Compound, Symmetry, Functional, Result
orthorhombic Mn₂VO₄, "Imma, no. 74", r2SCAN+U, maximum magnetic moment on an individual atom 4.08 Bohr magnetons
(SBrF2)(BF4), Cm, r2SCAN+D4, theoretical density 2.70 g cm⁻³; signed distance to the hull of all other phases (positive above) 30 meV per atom
hexagonal LiPbF₃, "P6₃, no. 173", HSE, calculated direct band gap 6.41 eV
double perovskite Ba₂ScTaO₆, "Fm-3m, no. 225", r²SCAN, r2SCAN-calculated ε_inf 4.55
tetragonal Rb₃TiCl₂F₄, "P4/mmm, no. 123", r2SCAN+U, net magnetic moment μ 0.0 μB/atom
Be2Au2Cr3O12, C2, GGA-PBE, calculated E_gap 0.5 eV
rhombohedral La₂TiVO₆, "R-3, no. 148", r2SCAN+U, theoretical density 6.36 g cm⁻³; signed distance to the hull of all other phases (positive above) 10 meV per atom
hexagonal MnBeB, "P-62m, no. 189", GGA-PBE, mean atomic volume 8 Å^3/atom